First-principles data

[r²SCAN] ordered Sn0.5Ge0.25Si0.25 [Pm, #6]: d_min (non-H atoms only) = 2.457 angstrom
[HSE] ordered Sn0.5Ge0.5 [P2_1, #4]: d_min (non-H atoms only) = 2.502 angstrom
[r²SCAN] Sn3Ge4 [C2/m, #12]: d_min (non-H atoms only) = 2.472 angstrom
[HSE] GeSi5 [P2/c]: d_min (non-H atoms only) = 2.355 angstrom
[HSE] ordered Ge0.75Si0.25 [P2_1/m, #11]: d_min (non-H atoms only) = 2.396 angstrom